Simulation summary

Formula, Case, Functional, Remark, Result
"dried amorphous SiO2, with strained, exposed Si and 1.4 free OH per nm²", "reaction [C2H6N]* + Ru(EtCp)2 → EtCp* + [C2H6N]Ru(EtCp) (Ru(EtCp)2 = bis(ethylcyclopentadienyl)ruthenium) at a full inhibitor layer of (dimethylamino)trimethylsilane (bound by SiMe3(NMe2) → SiC3H9* + C2H6N*; 0.7 per nm²), 1.45 nm² cell, gas at 10 Pa", transition-state theory on rev-vdW-DF2//r²SCAN+rVV10, "not checked against measurements; a higher saddle may lie on the way; from a constrained structure, not a true saddle; one patch of a glass that a learned potential made; the slab has a lower form; with estimated vibrations", "log10 of the site-normalised net rate (s⁻¹) at 150 °C, parallel reactions not considered -44.2; log10 of the site-normalised net rate (s⁻¹) at 250 °C, parallel reactions not considered -36.4; log10 of the site-normalised net rate (s⁻¹) at 350 °C, parallel reactions not considered -31.0"
OH-terminated amorphous HfO2 (6.7 OH nm⁻²), "tricarbonyl(trimethylenemethane)ruthenium adsorbed on a full inhibitor layer of butanethiol (bound by BuSH + OH* → C4H9S* + H2O; 3.3 per nm²), less one molecule per cell,, simulation cell cross-section 1.19 nm²", HSE06-D3(BJ)//r²SCAN+rVV10, not checked against measurements; one patch of a glass that a learned potential made, "adsorption energy for molecular (undissociated) adsorption, negative if favorable -0.73 eV"
clean (100)-oriented TiN surface, "reaction Ru(EtCp)2 → C14H17Ru* + H* (by C-H scission, on the surface's metal atoms; Ru(EtCp)2 = bis(ethylcyclopentadienyl)ruthenium) at a full inhibitor layer of diethyl sulfide (bound by Et2S → C2H5S* + C2H5*; 2.2 per nm²), less one molecule per cell,, 1.78 nm² supercell, gas pressure 10 Pa", transition-state theory on rev-vdW-DF2//r²SCAN+rVV10, "not checked against measurements; no saddle was found; the inhibitors move aside, over an unknown barrier; the products lie above the transition state; with estimated vibrations", log10 of the reactive sticking coefficient at 250 °C -6.4